## CaCuGe3(110) surface in Pm-3n
r²SCAN results
work function φ: 3.56 eV

## Ni2Si in Pnma, (013) surface, no spin
r²SCAN results
work function φ: 5.10 eV
expt.: Ni2Si (Pnma): work function = 4.79 eV (polycrystal)

## La2BC in Cmcm, (010) surface
r²SCAN results
work function φ: 2.27 eV

## Y5Cu4Bi3 in P-3m1, (01-14) surface
r²SCAN results
work function φ: 3.63 eV

## CoZn3(21-30) surface in P63/mmc
r2SCAN+rVV10 results
work function φ: 4.46 eV

## Sc5Ge3 in P63/mcm, (11-22) surface
r²SCAN results
work function φ: 3.52 eV

## C54 TiSi2 in Fddd, (101) surface
r²SCAN results
work function φ: 4.95 eV
expt.: TiSi2 (Fddd): work function = 4.1 eV

## PdSn2(001) surface in P4/mbm
r²SCAN results
work function φ: 4.43 eV

## ThGe in Fm-3m, (100) surface
GGA-PBEsol results
work function φ: 3.96 eV

## BCoFe(112) surface in P4/mbm
r²SCAN results
work function φ: 4.24 eV

## Ba2Bi(112) surface in I4/mmm
GGA-PBEsol results
work function φ: 2.56 eV

## Al2FeOs2Ti(311) surface in Cmmm
r²SCAN results
work function φ: 4.82 eV

## Ca2O7Ru2Sr(100) surface in Cmc21
r2SCAN+rVV10 results
work function φ: 2.69 eV

## Ba3Th2Ge3 in P63/mcm, (10-10) surface
r2SCAN+rVV10 results
work function φ: 2.53 eV

## Lu5Si3C in P63/mcm, (0001) surface
r²SCAN results
work function φ: 2.68 eV

## Al2RhZn(001) surface in I4/mmm
r²SCAN results
work function φ: 3.95 eV